DFT results

formula & space group & case & method & remark & ⁵³Cr isotropic HFCC a_iso [MHz] & axial part (A∥ − A_iso)/2 of the ⁵³Cr hyperfine tensor [MHz] \\
\hline
silicon & - & interstitial Cr, charge +1, spin 5/2, about Td symmetry, nucleus: Cr with 10 Si at 2.47 to 2.76 Å, part of the defect and with the most spin & PBEsol on HSE06 geometries & transition-metal guests' couplings missed their lab check; the orbital term is left out, and may be large & 14.0 & 0.00 \\
monoclinic IGZO & P2/m, monoclinic & Cr on the Ga site, Ga and Zn ordered in rows, charge +2, spin 1/2, about Cs symmetry, nucleus: Cr with 5 O at 1.63 to 2.15 Å, part of the defect and with the most spin & DD-PBE0 on HSE06 geometries & transition-metal guests' couplings missed their lab check; the orbital term is left out, and may be large & 25.5 & 27.1 \\
gallium(III) nitride & - & Cr on the Ga site, charge +1, spin 1, about C3v symmetry, nucleus: Cr with 4 N at 1.87 to 1.88 Å, part of the defect and with the most spin & DD-PBE0 on HSE06 geometries & transition-metal guests' couplings missed their lab check; the orbital term is left out, and may be large & 18.7 & -1.07 \\
baddeleyite-type hafnia & - & Cr on the Hf site, charge -1, spin 3/2, about C1 symmetry, nucleus: Cr with 6 O at 1.92 to 2.23 Å, part of the defect and with the most spin & HSE & transition-metal guests' couplings missed their lab check; the orbital term is left out, and may be large & 31.8 & -1.20 \\
beta-gallium(III) oxide & C2/m, monoclinic & Cr on the Ga site, charge 0, spin 3/2, on the Ga site with 6 O at a mean 2.00 Å, about Cs symmetry, nucleus: Cr with 6 O at 1.96 to 2.04 Å, part of the defect and with the most spin & DD-PBE0 on HSE06 geometries & transition-metal guests' couplings missed their lab check; the orbital term is left out, and may be large & 30.7 & -0.86 \\
α-quartz SiO2 & P3221 & Cr on Si's site, charge -1, spin 3/2, about C2 symmetry, nucleus: Cr with 4 O at 1.83 to 1.85 Å, part of the defect and with the most spin & r²SCAN on HSE06 geometries & transition-metal guests' couplings missed their lab check; the orbital term is left out, and may be large; in a test radical the isotropic part was over 25% off the all-electron value & 24.4 & 3.72 \\
beta-silicon nitride & - & Cr on the Si site, charge -1, spin 3/2, about Cs symmetry, nucleus: Cr with 4 N at 1.89 to 1.91 Å, part of the defect and with the most spin & r²SCAN on HSE06 geometries & transition-metal guests' couplings missed their lab check; the orbital term is left out, and may be large; in a test radical the isotropic part was over 25% off the all-electron value & 18.6 & 4.97 \\
alpha-aluminum oxide & - & Cr on the Al site, charge 0, spin 3/2, about C3 symmetry, nucleus: Cr with 6 O at 1.94 to 1.99 Å, part of the defect and with the most spin & HSE & transition-metal guests' couplings missed their lab check; the orbital term is left out, and may be large & 29.9 & -0.29 \\